First-principles data

Compound; Symmetry; System; Theory; Bader atomic charge of calcium in the transition-state configuration [e]; Local magnetic moment on Ca in the transition state [μ_B]; Relaxation volume at the saddle point [Å3]; Closest Ca-Si contact in the saddle-point configuration [angstrom]; Closest Ca-Ti contact in the saddle-point configuration [angstrom]
TiSi2; Cmcm; Ca migration by the vacancy mechanism, on Si's site, paired with a vacancy of Si, axes a < c < b; r²SCAN; 1.14; 0; 11.7; 2.66; 2.77